First-principles data

## Ga₃Ir₂Sc₃ (space group P31m, No. 157), neutral iridium on the gallium site (Ir_Ga), 24-atom cell, from the pure elements
PBEsol results
defect formation energy: 0.4 eV

## In₄PAsSb₂ (space group I-42m, No. 121), neutral vacancy on the arsenic sublattice (V_As), 32-atom cell, from the pure elements
r²SCAN+D3(BJ)-ATM results
remark: doubtful
defect formation energy: 2.5 eV